Computed values

r2SCAN+rVV10 predicts that an N dangling bond (backed by two Si and one Ga) near the interface of Si₃N₄ on the polar faces of Al₀.₂₅Ga₀.₇₅N (1.5 Å into the amorphous Si3N4 from interface 1, the metal face, (0001), of Al0.25Ga0.75N against Si3N4, total charge 0, reaction: N-H + H′2 → N-H′ + HH′) (remark: one path at one site in one model; not checked against measurements) has an initial-state energy relative to the isolated neutral passivated site and gas-phase H₂ of 0.67 eV, an energy of the transition state with respect to a lone neutral passivated site and a free H₂ molecule of 2.15 eV and a final-state energy EFS measured from the neutral passivated site and gas-phase H₂ at infinite separation of 0.67 eV.